Calculated properties

When a (001)-oriented surface of ZnSn4 [#68] (slab thickness = 9.8 Å) is calculated with WC (remark: doubtful), the mean density of states in a window of roughly ±0.2 eV centred on EF is 0.387 states/eV per atom.
We ran r2SCAN on a (100)-oriented surface of CaIr2SiGe [#107] (slab thickness = 6.2 Å) and found that its mean density of states in a window of roughly ±0.2 eV centred on EF is 0.585 states/eV per atom.
When the (11-20) surface of NiBiTe [P3m1] (16.0 Å film) is calculated with PBEsol, the mean density of states in a window of roughly ±0.2 eV centred on EF is 0.489 states/eV per atom.
We ran r2SCAN on a (110)-oriented surface of LaY5Al4 [#123] (slab thickness = 7.5 Å) (remark: doubtful: the cell's symmetry or starting geometry may have kept it from a lower structure) and found that its mean density of states in a window of roughly ±0.2 eV centred on EF is 1.153 states/eV per atom.
We ran mBEEF on Pt2Te [#194] and found that its mean density of states in a window of roughly ±0.2 eV centred on EF is 0.464 states/eV per atom.
We ran PBEsol on a (001)-oriented surface of SrMgAg [#62] (slab thickness = 8.8 Å) (remark: doubtful) and found that its mean density of states in a window of roughly ±0.2 eV centred on EF is 0.703 states/eV per atom.
We ran HISS+SOC on a (10-10)-oriented surface of ZrNiAuAl [#164] (slab thickness = 3.7 Å) and found that its mean density of states in a window of roughly ±0.2 eV centred on EF is 0.428 states/eV per atom.
When a (10-10)-oriented surface of Sc2Pt3Sn [#164] (slab thickness = 11.9 Å) is calculated with r2SCAN+SOC, the mean density of states in a window of roughly ±0.2 eV centred on EF is 0.446 states/eV per atom.
We ran PBEsol on the (100) surface of Ag4Zn3 [I4/mmm] (4.6 Å film) (remark: doubtful) and found that its mean density of states in a window of roughly ±0.2 eV centred on EF is 0.378 states/eV per atom.
When the (0001) surface of MoRu2 [P63/mmc] (6.5 Å film) is calculated with WC, the mean density of states in a window of roughly ±0.2 eV centred on EF is 1.481 states/eV per atom.
We ran r2SCAN+SOC on a (001)-oriented surface of Ti2Ru [#63] (slab thickness = 11.0 Å) and found that its mean density of states in a window of roughly ±0.2 eV centred on EF is 1.012 states/eV per atom.
We ran SG4 on a (11-20)-oriented surface of AgSnBi [#166] (slab thickness = 9.0 Å) and found that its mean density of states in a window of roughly ±0.2 eV centred on EF is 0.466 states/eV per atom.
We ran r2SCAN+rVV10 on a (11-20)-oriented surface of Nb4NiInC2 [#187] (slab thickness = 7.8 Å) and found that its mean density of states in a window of roughly ±0.2 eV centred on EF is 0.510 states/eV per atom.
We ran PBEsol on a (100) film of TaNb2W2Mo (about 10 Å thick (on the ordered crystal's own axes), with Ti for the outermost Mo) and found that its mean density of states in a window of roughly ±0.2 eV centred on EF is 1.228 states/eV per atom.
We ran r2SCAN+rVV10 on Be2Hf [#191] and found that its mean density of states in a window of roughly ±0.2 eV centred on EF is 0.487 states/eV per atom and its average electron speed at the Fermi level is 5.586 10⁵ m/s.
We ran r2SCAN on a (010)-oriented surface of Sc2MnRh3 [#65] (slab thickness = 13.1 Å) and found that its mean density of states in a window of roughly ±0.2 eV centred on EF is 0.432 states/eV per atom, its spin polarization around the Fermi energy is 2.16 % and its maximum spin magnetic moment on a single atom is 3.905 Bohr magnetons.
When the (110) surface of DyAl [Pm-3m] (5.0 Å film) is calculated with HSEsol (remark: doubtful: the cells may be in different spin or electronic states, so their differences needn't come from the stated change), the mean density of states in a window of roughly ±0.2 eV centred on EF is 0.406 states/eV per atom, the spin polarization around the Fermi energy is 10.70 % and the maximum spin magnetic moment on a single atom is 5.108 Bohr magnetons.
When a (010)-oriented surface of Ni2B [#62] (slab thickness = 9.6 Å) is calculated with EV93, the mean density of states in a window of roughly ±0.2 eV centred on EF is 0.560 states/eV per atom.
We ran HSE12 on CoPt2Pd [#166] and found that its mean density of states in a window of roughly ±0.2 eV centred on EF is 0.346 states/eV per atom, its spin polarization around the Fermi energy is -26.03 % and its maximum spin magnetic moment on a single atom is 2.397 Bohr magnetons.
We ran HSE06 on CrAl8 [#139] and found that its mean density of states in a window of roughly ±0.2 eV centred on EF is 0.394 states/eV per atom, its spin polarization around the Fermi energy is 6.94 % and its maximum spin magnetic moment on a single atom is 3.612 Bohr magnetons.
When a (101)-oriented surface of BaNiAuP [#129] (slab thickness = 11.0 Å) is calculated with r2SCAN, the mean density of states in a window of roughly ±0.2 eV centred on EF is 0.537 states/eV per atom.
When a film, in (100) orientation, of CaAu2In2 (approximately 9 Å thick, indexed in the ordered unit cell, with Ge on the outermost In sites) is calculated with r2SCAN (remark: doubtful), the mean density of states in a window of roughly ±0.2 eV centred on EF is 0.482 states/eV per atom.
When a 2D sheet of VSn2S6 [#148] (2L) is calculated with r2SCAN+D3(BJ), the mean density of states in a window of roughly ±0.2 eV centred on EF is 0.292 states/eV per atom.
We ran HSE06 on a (11-20)-oriented surface of ordered Hf2In0.5Ga0.5N [#187] (slab thickness = 6.4 Å) and found that its mean density of states in a window of roughly ±0.2 eV centred on EF is 0.351 states/eV per atom.
When the (100) surface of Mg2InBi [Pmmn] (10.6 Å film) is calculated with rev-vdW-DF2 (remark: doubtful: the cells may differ in a second way, such as a distortion that only some of them made, so their differences needn't come from the stated change), the mean density of states in a window of roughly ±0.2 eV centred on EF is 0.429 states/eV per atom.
When a film, in (10-11) orientation, of Fe3SnGe (thickness: approx. 8 Å, indexing: ordered cell) is calculated with mBEEF, the mean density of states in a window of roughly ±0.2 eV centred on EF is 0.620 states/eV per atom, the spin polarization around the Fermi energy is -17.92 % and the maximum spin magnetic moment on a single atom is 2.556 Bohr magnetons.
We ran HISS on ScHf4Zn5 [#123] and found that its mean density of states in a window of roughly ±0.2 eV centred on EF is 0.350 states/eV per atom.
When Li2IrCl6 [#148] is calculated with PBEsol+SOC, the mean density of states in a window of roughly ±0.2 eV centred on EF is 0.495 states/eV per atom, the maximum spin magnetic moment on a single atom is 0.153 Bohr magnetons and the largest single-atom μ_orb (magnitude) is 0.246 Bohr magnetons.
When a (100)-oriented surface of PdAg4Sn [#12] (slab thickness = 8.6 Å) is calculated with TM, the mean density of states in a window of roughly ±0.2 eV centred on EF is 0.252 states/eV per atom.
We ran r2SCAN on the (10-10) surface of Nb2RhAl3 [P63/mmc] (9.0 Å film) and found that its mean density of states in a window of roughly ±0.2 eV centred on EF is 0.470 states/eV per atom.
We ran LDA on Ir [#166] and found that its mean density of states in a window of roughly ±0.2 eV centred on EF is 1.058 states/eV per atom and its average electron speed at the Fermi level is 5.426 10⁵ m/s.
When a (010)-oriented surface of MgPtPd4 [#65] (slab thickness = 5.8 Å) is calculated with PBEsol, the mean density of states in a window of roughly ±0.2 eV centred on EF is 1.192 states/eV per atom.